First-principles data

| formula | space group | functional | shear modulus [GPa] | Young's modulus [GPa] |
|---|---|---|---|---|
| Cr3Si-type triniobium aluminide | - | r²SCAN | 32 | 90 |
| trigonal Nb2CH | P3m1 | r²SCAN | 113 | 291 |
| nickeline (nickel arsenide) | - | r²SCAN | 58 | 154 |
| orthorhombic CsKHfO3 | Pnma | r²SCAN | 21 | 55 |
| Ta2N3 | P-4m2 | r2SCAN+rVV10 | 202 | 511 |
| KVO3 | Pbcm | r2SCAN+rVV10 | 15 | 39 |
| YCo2Si2 | P4/nmm | r²SCAN | 72 | 189 |
| orthorhombic Y2Sc4SiS5 | Cmmm | r²SCAN | 61 | 151 |
| GdAlSiO | R-3m | r²SCAN | 63 | 155 |
| 2H-CuScO2 | P63/mmc | r²SCAN | 49 | 133 |
| Zr7TaN8 | P63/mmc | r²SCAN | 170 | 422 |
| Rb4La2BiSbF16 | P1 | GGA-PBEsol | 20 | 52 |